Computed values

With r2SCAN, we obtain for orthorhombic TaVB2 (Amm2) an elastic tensor component C11 of 617 GPa, an elastic tensor component C12 of 161 GPa, an elastic tensor component C13 of 116 GPa, an elastic tensor component C22 of 522 GPa, an elastic tensor component C23 of 159 GPa and an elastic tensor component C33 of 607 GPa.
Calculations on Sr13Ni2 (P-1) with r2SCAN yield an elastic tensor component C11 of 26.5 GPa, an elastic tensor component C12 of 6.9 GPa, an elastic tensor component C13 of 7.3 GPa, an elastic tensor component C22 of 24.3 GPa, an elastic tensor component C23 of 10.1 GPa and an elastic tensor component C33 of 24.4 GPa.
With r2SCAN, we obtain for Ca4SeS3 (P2/c) an elastic tensor component C44 of 47.3 GPa, an elastic tensor component C55 of 47.4 GPa, an elastic tensor component C66 of 40.9 GPa, an elastic tensor component C15 of -9.2 GPa, an elastic tensor component C25 of 9.1 GPa and an elastic tensor component C35 of 0.0 GPa.
With r2SCAN, we obtain for V2Ga (Cmcm) an elastic tensor component C11 of 253 GPa, an elastic tensor component C12 of 90.8 GPa, an elastic tensor component C13 of 129 GPa, an elastic tensor component C22 of 201 GPa, an elastic tensor component C23 of 111 GPa and an elastic tensor component C33 of 182 GPa.
Calculations on monoclinic Ba3Ag2Si2 (C2/m) with r2SCAN yield an elastic tensor component C46 of 2.2 GPa.
Calculations on orthorhombic Y3Rh2Si3 (Cmcm) with r2SCAN yield an elastic tensor component C44 of 64.7 GPa, an elastic tensor component C55 of 74.0 GPa and an elastic tensor component C66 of 86.6 GPa.
Calculations on orthorhombic Sc5As4Te (Immm) with r2SCAN yield an elastic tensor component C44 of 45.4 GPa, an elastic tensor component C55 of 81.7 GPa and an elastic tensor component C66 of 47.0 GPa.
Calculations on tetragonal Cu3FeS4 (I-42m) with r2SCAN yield an elastic tensor component C11 of 105 GPa, an elastic tensor component C12 of 76.1 GPa, an elastic tensor component C13 of 76.4 GPa, an elastic tensor component C33 of 101 GPa, an elastic tensor component C44 of 29.6 GPa and an elastic tensor component C66 of 31.0 GPa.
With r2SCAN, we obtain for orthorhombic LiGe3P3 (Pmc21) an elastic tensor component C44 of 21.2 GPa, an elastic tensor component C55 of 43.8 GPa and an elastic tensor component C66 of 13.2 GPa.
With r2SCAN, we obtain for tetragonal NdCu2Ge2 (I4/mmm) an elastic tensor component C11 of 194 GPa, an elastic tensor component C12 of 50.8 GPa, an elastic tensor component C13 of 75.2 GPa, an elastic tensor component C33 of 173 GPa, an elastic tensor component C44 of 69.0 GPa and an elastic tensor component C66 of 54.8 GPa.
With r2SCAN+rVV10, we obtain for As2Se3 (C2/m) an elastic tensor component C46 of 3.4 GPa.
With r2SCAN, we obtain for FePt5 (Cmmm) an elastic tensor component C11 of 336 GPa, an elastic tensor component C12 of 211 GPa, an elastic tensor component C13 of 215 GPa, an elastic tensor component C22 of 339 GPa, an elastic tensor component C23 of 209 GPa and an elastic tensor component C33 of 336 GPa.
With r2SCAN, we obtain for rhombohedral ErOF an elastic tensor component C11 of 266 GPa, an elastic tensor component C12 of 115 GPa, an elastic tensor component C13 of 111 GPa, an elastic tensor component C33 of 234 GPa, an elastic tensor component C44 of 91.7 GPa and an elastic tensor component C14 of 30.2 GPa.
With r2SCAN, we obtain for monoclinic Ca3Mg7Rh4 (C2/m) an elastic tensor component C46 of 6.0 GPa.
With r2SCAN, we obtain for orthorhombic Ca2Pt2Cd (Immm) an elastic tensor component C11 of 144 GPa, an elastic tensor component C12 of 88.0 GPa, an elastic tensor component C13 of 50.4 GPa, an elastic tensor component C22 of 142 GPa, an elastic tensor component C23 of 41.0 GPa and an elastic tensor component C33 of 107 GPa.
With r2SCAN, we obtain for Cu2HgSnSeS3 (Cm) an elastic tensor component C11 of 112 GPa, an elastic tensor component C12 of 36.8 GPa, an elastic tensor component C13 of 58.1 GPa, an elastic tensor component C22 of 106 GPa, an elastic tensor component C23 of 58.6 GPa and an elastic tensor component C33 of 87.1 GPa.